Calculated properties

complex of O with a Si dangling bond (three Si neighbors) in the vicinity of the Si(001)/Si2N2O interface, at a depth of 1.0 Å in the Si from interface 2 / r2SCAN meta-GGA (remark: one site in one model; the site was built around H, so may be tight; a lower structure may be missing; the passivant also bonds to other atoms; not checked against measurements) / detachment energy of oxygen as a free atom, with the charge state staying at -1 7.02 eV / O binding energy with respect to the isolated atom, Fermi energy at the valence-band edge of Si (positive if binding is favourable) 6.35 eV / binding energy relative to an isolated O atom with the Fermi level at Si midgap (positive = bound) 6.73 eV / oxygen binding energy referenced to the free atom for a Fermi level at the silicon conduction band edge (positive when bound) 7.02 eV
interstitial O near the Si(001)/HfO2 interface, 0.7 Å into the Si from interface 1, the upper (001) face of Si against HfO2, bonded to 2 Si at charge 0, bonded to 1 Hf + 2 Si at charge -2, Fermi level at the VBM of Si, against O2 molecules / r2SCAN meta-GGA (remark: one site in one model; not converged with the cell's size; not checked against measurements) / formation energy, charge state -1 -2.09 eV
alpha-Al2O3 (R-3c), Hf on Al's site next to Zn on Al's site, charge +1, spin 1/2, about C1 symmetry, nucleus: O with 3 Al at 1.82 to 1.94 Å and 1 Zn at 1.92 Å, 3.09 Å from the atom with the most spin / DD-PBE0 on HSE06 geometries (remark: HSE06, which gave the structure, may spread the hole too far) / isotropic ¹⁷O hyperfine constant A_iso -7.50 MHz / ¹⁷O dipolar hyperfine coupling T (A∥ = a_iso + 2T) -11.4 MHz / ¹⁷O nuclear quadrupole coupling e²Qq/h 2.71 MHz / integrated spin magnetization in the atom's Voronoi volume 0.063 electrons
H-free amorphous silicon oxycarbide with 9 at.% C (Si42C10O64 model), reaction Si-C + H2S → Si-SH + H-C of one molecule with one Si-C bond, one representative site: d(Si–C) = 1.93 Å, attacked Si neighbors 2 O + 2 C, leaving C neighbors 4 Si, ∠Si–C–Si = 108°, 111°, 127° from this bond / r²SCAN+rVV10 (remark: the glass is a bond-switching model) / zero-point energy correction to the pre-reaction complex energy (relative to the free gas and the empty glass) 0.05 eV / zero-point vibrational energy correction to the reaction energy (isolated molecule and bare glass as reactants) 0.20 eV
aqueous reaction of the OH⁻ ion with GeF3-NH2 (a model cluster for the oxidised surface of germanium nitride) that breaks the Ge–N bond, 3 additional explicit H₂O, etchant at 1 mol L⁻¹, associative reaction path / ωB97M-V/C-PCM//B3LYP-D4 (remark: this method missed its lab check; the change with temperature is unreliable) / per-bond log10 TST rate (rate in s⁻¹) for 1 M etchant at T = 80 °C 6.3
HfC (Fm-3m), iridium-on-hafnium substitution, rich limits from the elemental reference phases or the onset of spontaneous vacancy formation, neglecting secondary compound phases / PBEsol on r²SCAN geometries (remark: not checked against measurements) / Ir impurity formation energy in the Hf-rich limit, referenced to bulk Ir 3.72 eV / Ir impurity formation energy in the C-rich limit, referenced to bulk Ir 2.51 eV
reaction Rh(C2H4)2(acac)* → Rh(CH3C(O)CHC(CH2)O)(C2H4)2* + H* on Rh(111) precovered with 15.9 Zn per nm², 1.57 nm² cell, acac: acetylacetonate / rev-vdW-DF2 / breaking C-H bond distance at the TS 2.02 Å / absolute value of the transition-state imaginary frequency, frozen slab 143 cm-1 / Bader charge on the adsorbate in the transition state (net) -0.80 e / ZPE difference between transition state and initial state -0.22 eV
amorphous In-Ga-Zn-O (In:Ga:Zn = 2:3:1), O atom (bonded to 1 In and 3 Ga; 3.41 Å from the defect) at an O vacancy (charge +2; the missing O was bonded to 1 In and 2 Ga; nearest metals Ga at 1.9 Å, Ga at 2.3 Å, In at 2.5 Å, In at 3.0 Å and Ga at 3.2 Å) / LAK on r²SCAN geometries (remark: such values missed their lab check; a learned potential made the glass) / C_Q(¹⁷O) 3.67 MHz
wet-etch step in which aqueous F⁻ breaks the Si-C bond of the SiC or SiCO model cluster SiF3-CH2CH2SiH3, 3 added explicit waters, c(etchant) = 1 mol/L, associative path instead of the lowest path located / DLPNO-CCSD(T)/CBS//B3LYP-D4 plus ωB97M-V/SMD solvation (remark: this method missed its lab check) / Δ‡G at 25 °C (greatest increase from the reactants or any preceding local minimum) 143.9 kJ mol⁻¹
diamond-cubic Ge (Fd-3m), bismuth-nitrogen pair (Bi_{Ge}–N_{Ge}), at the measured lattice, charge 0, atom: N with 3 Ge at 1.95 to 1.96 Å, part of the defect / PBEsol ΔSCF on r²SCAN geometries (remark: such values missed their lab check; one k-point can split like atoms by about 0.3 eV; less sure, as charge may have moved towards the hole) / N 1s XPS chemical shift vs. N on the Ge site (q = -1) 0.25 eV
the reaction CHC* → C2* + H* on Al/Ru-terminated RuAl(110) / harmonic transition-state theory on optB88-vdW//rev-vdW-DF2 (remark: the same calculation in rev-vdW-DF2 missed its lab check on barriers) / log10 k_fwd (s⁻¹) at 200 °C 1.6 / log10 k_fwd (s⁻¹) at 300 °C 3.7 / log10 k_fwd (s⁻¹) at 400 °C 5.2 / common logarithm of the rate constant of the back reaction in s⁻¹ per site, at 300 °C and unit coverages 5.5
wurtzite AlN (P63mc), Co on Al's site, net spin 5 μB at charge +1 and 4 μB at charge 0 / HSE06 hybrid DFT / ΔQ in the one-dimensional configuration coordinate diagram (+1/0) 0.68 amu^½ Å / maximum ionic displacement between the +1 and 0 charge states 0.06 Å
bare β-Ga2O3(010), etch step (*F)(*O)2(*OH)GaF2 → the surface without it + GaF3(g) (GaF3 leaving; once the site has reacted with 3 HF), 1.37 nm² cell / r²SCAN+rVV10 (remark: it's only for a move to another site; the saddle may be that of another motion; the surface is metastable, as it has a lower form) / zero-point vibrational energy correction to the barrier -0.03 eV
amorphous In-Ga mixed oxide with a molar In-to-Ga ratio of 1:5, O atom (neighbours Ga at 1.81 Å (which has 4 O), Ga at 1.91 Å (4 O), Ga at 2.01 Å (6 O); 3.63 Å from the defect) at an O vacancy (charge 0; the missing O was bonded to 3 Ga; nearest metals Ga at 1.4 Å, Ga at 1.8 Å, Ga at 2.2 Å, Ga at 3.4 Å and Ga at 3.4 Å), 1 eV smearing, energy calibration from the experimental ZnO peak position / r²SCAN with half a core hole (remark: such values missed their lab check; a learned potential made the glass) / X-ray absorption onset E_onset at the O K edge (0.25 Mb criterion) 532.74 eV / center of mass of the O K-edge XAS spectrum between 528 and 548 eV 539.63 eV / O K-edge NEXAFS peak position (1st of 3) 534.4 eV / O K-edge absorption peak energy (2nd of 3 peaks) 540.2 eV / photon energy at the 3rd of 3 O K-edge absorption maxima 543.1 eV
P42/nmc tetragonal Hf0.5Zr0.5O2, Ho on 12.5% of cation sites, compensating O vacancies on 3.12% of O sites, zero stress, one Hf14Zr14Ho4O62 special quasirandom structure (SQS) / DFT-LDA (remark: the same calculation in r2SCAN+rVV10 missed its lab check) / orientationally averaged static dielectric constant, clamped cell 31.1 / smallest principal component of the clamped static dielectric tensor 25.8 / middle principal static relative permittivity at fixed strain 33.4 / largest principal static εr at constant strain 34.2
Co(0001) clean surface, reaction AlMe* → Al* + Me* (further dissociation; following AlMe3 → AlMe2* + Me* and then AlMe2* → AlMe* + Me*; the grafted Al is bonded to three Co of the surface), periodic surface cell, 0.84 nm² / transition-state theory on RPBE//r²SCAN+rVV10 (remark: not checked against measurements) / log10 of the rate constant in s⁻¹ at 100 °C -9.8 / log10 of the rate constant in s⁻¹ at 200 °C -5.2 / log10 of the rate constant in s⁻¹ at 300 °C -2.2 / log10 of the rate constant in s⁻¹ at 400 °C -0.1